Simulation summary

When In3SeF7 (P3m1) is calculated with B3LYP, the calculated electronic band gap is 3.90 eV.

We ran r2SCAN on Ru substituting for Ga (site 2 of 2) in In5Ga2P7 (R3m) (1 in 6) and found that its a is 4.085 angstrom, its c-axis lattice parameter is 70.00 angstrom, its ⟨d⟩ from the doped site to its 4 NNs is 2.310 angstrom and its change in cell volume per atom is -0.409 %.

When Tl on the Cd site in wurtz-stannite Ag2CdSiS4 (1 in 4) is calculated with LDA (remark: doubtful: the moment doesn't fit the electron count, so bands are partly filled on this k-mesh), the net spin magnetization integrated over the cell is 0.812 Bohr magnetons and the highest spin moment of any atom is 0.104 Bohr magnetons.

When P substituting for O in rutile VO2 (P42/mnm) (1 in 16) is calculated with HSE06 (remark: doubtful: it includes the strain energy of another functional's geometry), the substitutional energy is 4.43 eV.

We ran MVS on a (100)-oriented BaFe2Se4 surface (I4/m) (3.8 Å film) and found that its electronic density of states near the Fermi level (within about 0.2 eV) is 0.853 states/eV per atom, its spin polarization near E_F is 59.40 % and its highest spin moment of any atom is 3.407 Bohr magnetons.

When Te substituting for S (site 2 of 3) in monoclinic Ga2S3 (Cc) (1 in 18) is calculated with PBEsol, the substitutional energy is 0.95 eV.

When GaAl5 (P-6m2) is calculated with LDA, the electronic density of states near the Fermi level (within about 0.4 eV) is 0.384 states/eV per atom.

When a (101)-oriented Sc5Pd4Au surface (P4/mmm) (12.8 Å film) is calculated with LDA (remark: doubtful: it includes the strain energy of another functional's geometry), the surface energy γ is 1.96 J/m^2.